We ran r2SCAN on AuIn2Ga2 in P4/mbm and found that its average volume of gold atoms by Bader partitioning is 25.4 Å^3, its average volume of indium atoms by Bader partitioning is 23.4 Å^3 and its average volume of gallium atoms by Bader partitioning is 17.2 Å^3.

We ran r2SCAN+U on CuZrTiO$_5$ in P2$_1$2$_1$2$_1$, #19 and found that its average volume of copper atoms by Bader partitioning is 10.3 Å^3, its average volume of zirconium atoms by Bader partitioning is 10.1 Å^3, its average volume of titanium atoms by Bader partitioning is 6.8 Å^3 and its average volume of oxygen atoms by Bader partitioning is 12.3 Å^3.

When Ca$_3$PdAg in P2$_1$/c, #14 is calculated with r2SCAN, the average volume of calcium atoms by Bader partitioning is 17.3 Å^3, the average volume of palladium atoms by Bader partitioning is 42.7 Å^3 and the average volume of silver atoms by Bader partitioning is 46.0 Å^3.

When cubic SmH$_2$ is calculated with r2SCAN, the average volume of samarium atoms by Bader partitioning is 19.7 Å^3 and the average volume of hydrogen atoms by Bader partitioning is 9.5 Å^3.

We ran r2SCAN+rVV10 on Ba2HgO2At2 in C2/m and found that its average volume of barium atoms by Bader partitioning is 26.9 Å^3, its average volume of mercury atoms by Bader partitioning is 24.8 Å^3, its average volume of oxygen atoms by Bader partitioning is 15.9 Å^3 and its average volume of astatine atoms by Bader partitioning is 49.3 Å^3.

We ran r2SCAN on Sr2Pd3Zn4Al in P-4m2 and found that its average volume of strontium atoms by Bader partitioning is 18.6 Å^3, its average volume of palladium atoms by Bader partitioning is 24.5 Å^3, its average volume of zinc atoms by Bader partitioning is 17.9 Å^3 and its average volume of aluminum atoms by Bader partitioning is 15.8 Å^3.

We ran r2SCAN+rVV10 on tetragonal CoSe in P4/nmm and found that its average volume of cobalt atoms by Bader partitioning is 11.8 Å^3 and its average volume of selenium atoms by Bader partitioning is 24.9 Å^3.

We ran r2SCAN+rVV10 on Tl(H2)(SH) in Pmc21 and found that its average volume of thallium atoms by Bader partitioning is 35.1 Å^3, its average volume of hydrogen atoms by Bader partitioning is 8.8 Å^3 and its average volume of sulfur atoms by Bader partitioning is 28.8 Å^3.

When LaNiPtSn2 in P21/m is calculated with r2SCAN, the average volume of lanthanum atoms by Bader partitioning is 22.6 Å^3, the average volume of nickel atoms by Bader partitioning is 16.4 Å^3, the average volume of platinum atoms by Bader partitioning is 26.5 Å^3 and the average volume of tin atoms by Bader partitioning is 21.2 Å^3.

We ran r2SCAN on Ca2MgWO6 in P21/c and found that its average volume of calcium atoms by Bader partitioning is 11.4 Å^3, its average volume of magnesium atoms by Bader partitioning is 4.5 Å^3, its average volume of tungsten atoms by Bader partitioning is 8.4 Å^3 and its average volume of oxygen atoms by Bader partitioning is 13.3 Å^3.

When K$_3$CrPu$_3$S$_8$ in R$\bar{3}$m, #166 is calculated with r2SCAN+rVV10, the average volume of potassium atoms by Bader partitioning is 21.4 Å^3, the average volume of chromium atoms by Bader partitioning is 10.5 Å^3, the average volume of plutonium atoms by Bader partitioning is 20.0 Å^3 and the average volume of sulfur atoms by Bader partitioning is 31.5 Å^3.

We ran r2SCAN+U on MgMn3F8 in Pm-3m and found that its average volume of magnesium atoms by Bader partitioning is 4.9 Å^3, its average volume of manganese atoms by Bader partitioning is 9.7 Å^3 and its average volume of fluorine atoms by Bader partitioning is 12.5 Å^3.

When Y$_3$ZrCu$_4$ in P4/mmm, #123 is calculated with r2SCAN, the average volume of yttrium atoms by Bader partitioning is 16.7 Å^3, the average volume of zirconium atoms by Bader partitioning is 15.9 Å^3 and the average volume of copper atoms by Bader partitioning is 23.2 Å^3.

We ran r2SCAN on Y$_5$RuRh$_2$ in Pbam, #55 and found that its average volume of yttrium atoms by Bader partitioning is 17.4 Å^3, its average volume of ruthenium atoms by Bader partitioning is 35.4 Å^3 and its average volume of rhodium atoms by Bader partitioning is 34.2 Å^3.

We ran r2SCAN on Cu$_2$AlS$_3$ in Cc, #9 and found that its average volume of copper atoms by Bader partitioning is 13.2 Å^3, its average volume of aluminum atoms by Bader partitioning is 5.3 Å^3 and its average volume of sulfur atoms by Bader partitioning is 25.6 Å^3.

When Cd$_2$Nb$_2$O$_7$ in Fd$\bar{3}$m, #227 is calculated with r2SCAN, the average volume of cadmium atoms by Bader partitioning is 15.2 Å^3, the average volume of niobium atoms by Bader partitioning is 8.7 Å^3 and the average volume of oxygen atoms by Bader partitioning is 13.2 Å^3.

We ran r2SCAN+rVV10 on C18H20Cu2I2N2O4S2 in P-1 and found that its average volume of nitrogen atoms by Bader partitioning is 10.8 Å^3, its average volume of hydrogen atoms by Bader partitioning is 6.2 Å^3, its average volume of copper atoms by Bader partitioning is 15.2 Å^3, its average volume of carbon atoms by Bader partitioning is 8.5 Å^3, its average volume of oxygen atoms by Bader partitioning is 18.1 Å^3 and its average volume of sulfur atoms by Bader partitioning is 21.3 Å^3.

When Fe$_3$Ni$_{12}$Rh in P4/mmm, #123 is calculated with r2SCAN, the average volume of iron atoms by Bader partitioning is 10.2 Å^3, the average volume of nickel atoms by Bader partitioning is 11.0 Å^3 and the average volume of rhodium atoms by Bader partitioning is 14.3 Å^3.

We ran r2SCAN+U on CoPa$_2$SnO$_8$ in Cmmm, #65 and found that its average volume of cobalt atoms by Bader partitioning is 10.7 Å^3, its average volume of protactinium atoms by Bader partitioning is 15.7 Å^3, its average volume of tin atoms by Bader partitioning is 10.2 Å^3 and its average volume of oxygen atoms by Bader partitioning is 13.8 Å^3.

When Sr2Pt3AgSb4 in P-4m2 is calculated with r2SCAN, the average volume of strontium atoms by Bader partitioning is 19.6 Å^3, the average volume of platinum atoms by Bader partitioning is 26.6 Å^3, the average volume of silver atoms by Bader partitioning is 21.0 Å^3 and the average volume of antimony atoms by Bader partitioning is 24.8 Å^3.

We ran r2SCAN on Na6Pb3P4S16 in R3m and found that its average volume of sodium atoms by Bader partitioning is 10.2 Å^3, its average volume of lead atoms by Bader partitioning is 25.2 Å^3, its average volume of phosphorus atoms by Bader partitioning is 10.3 Å^3 and its average volume of sulfur atoms by Bader partitioning is 31.4 Å^3.

When C12H8IN3 in P-1 is calculated with r2SCAN+rVV10, the average volume of carbon atoms by Bader partitioning is 11.0 Å^3, the average volume of hydrogen atoms by Bader partitioning is 6.5 Å^3, the average volume of nitrogen atoms by Bader partitioning is 15.2 Å^3 and the average volume of iodine atoms by Bader partitioning is 29.2 Å^3.

We ran r2SCAN on Zr$_4$W$_2$Al$_3$C$_3$ in C2/c, #15 and found that its average volume of zirconium atoms by Bader partitioning is 13.8 Å^3, its average volume of tungsten atoms by Bader partitioning is 18.8 Å^3, its average volume of aluminum atoms by Bader partitioning is 18.9 Å^3 and its average volume of carbon atoms by Bader partitioning is 11.9 Å^3.

When Sr$_3$AgAl$_3$ in C2/m, #12 is calculated with r2SCAN, the average volume of strontium atoms by Bader partitioning is 22.8 Å^3, the average volume of silver atoms by Bader partitioning is 32.6 Å^3 and the average volume of aluminum atoms by Bader partitioning is 35.6 Å^3.